DFT results

Crystal	Space group	Case	Method	Remark	Result
monoclinic ordered LiGa<sub>0.5</sub>Al<sub>0.5</sub>O<sub>2</sub>	C2/m, no. 12	-1.5% biaxial strain in the (010) plane	PET-OMAD-S+D3(BJ) (machine-learned potential)	-	average volume per atom 8.0 Å^3/atom
BaPbTi2O6	Pmm2	-2% uniaxial strain along [001]	SevenNet-0 (machine-learned potential)	doubtful: it relaxed to a cell whose proportions differ from the given one's by over 8%	average volume per atom 13.9 Å^3/atom
ZrTiN2	P2/m	-	DFT-PBEsol	-	min. Ti–1NN distance 2.116 Å; d<sub>max</sub> from Ti to its first coordination shell 2.181 Å
orthorhombic NiIr	Imma, no. 74	-	DFT (LDA)	doubtful: it includes the strain energy of another functional's geometry	relative energy vs. P4/mmm ordering 24.07 meV per atom